First-principles data

Crystal  Space group  Method  Elastic stiffness coefficient c44 [GPa]  Isotropic Poisson ratio (VRH)  Polycrystalline longitudinal elastic wave velocity v_l [km/s]  Isotropic aggregate V_S [km/s]  Debye temperature from elastic constants [K]
TaAsO5  No. 129  MACE-MPA-0 (machine-learned potential)  51.22  0.279  5.600  3.099  432.7
CdZn2Se2Te  No. 156  DFT (PBEsol)  16.98  0.333  3.765  1.882  212.0
Ba2P  Fm-3m  r2SCAN meta-GGA  8.31  0.319  3.327  1.715  170.5
BaIrSiO6  No. 149  MACE-MPA-0 (machine-learned potential)  33.67  0.341  5.115  2.512  345.2